compound; case; theory; remark; minimum P-Al distance [Å]; minimum P-Sc distance [Å]; Bader charge on the phosphorus solute [e]; grain boundary expansion relative to the clean boundary, measured along the boundary normal [Å]
P substituting for Sc at the Σ11 (113)[1-10] symmetric tilt grain boundary in L12 Al3Sc; GB solute coverage = 1.81 atoms nm⁻²; r2SCAN; the solute changed the boundary's structure; 2.47; 2.80; -2.04; -0.12